Pb3Se4 (space group I212121)
functional: r²SCAN+rVV10
magnetization M: 0.00 μB per atom

Mg6Ti2O9 (space group No. 12)
functional: r²SCAN+U
magnetization M: 0.00 μB per atom

Li4CrNbW2O12 (space group No. 1)
functional: r²SCAN+U
magnetization M: 0.00 μB per atom

TiFe2B4 (space group No. 71)
functional: r²SCAN
remark: the magnetic order is undecided
magnetization M: 0.63 μB per atom

Mo3N4 (space group No. 63)
functional: r²SCAN
magnetization M: 0.00 μB per atom

SrAu2O4 (space group No. 88)
functional: r²SCAN+rVV10
magnetization M: 0.00 μB per atom

LiZn2ScS4 (space group No. 160)
functional: r²SCAN
magnetization M: 0.00 μB per atom

TiGe5 (space group No. 194)
functional: r²SCAN
magnetization M: 0.00 μB per atom

HoCoFeCl7 (space group No. 2)
functional: r²SCAN+U+rVV10
remark: 4f moments left out
magnetization M: 0.00 μB per atom

FeNbTe2 (space group No. 156)
functional: r²SCAN+rVV10
magnetization M: 0.00 μB per atom

Ac2Fe3Si4 (space group No. 63)
functional: r²SCAN
magnetization M: 0.00 μB per atom

orthorhombic PtSi (space group Pnma)
functional: r²SCAN
magnetization M: 0.00 μB per atom